Computed values

HSE06 gives orthorhombic BiNbO$_4$ (bismuth niobate) (space group No. 36) a calculated band gap of 3.63 eV. In the lab, BiNbO4 (phase not stated) shows a band gap of 2.6 eV.
PBEsol predicts that rhombohedral HgMg$_3$S$_2$Te$_2$ (space group No. 160) (remark: doubtful: the gap is so narrow that the bands may be inverted) has an electron effective mass of 0.07 electron masses.
PBEsol gives half-Heusler YNiBi (space group F-43m) (at 8 GPa) a calculated smallest direct gap of 1.159 eV.
LDA gives monoclinic AsSeCl (space group No. 12) a formation energy of -0.48 eV per atom.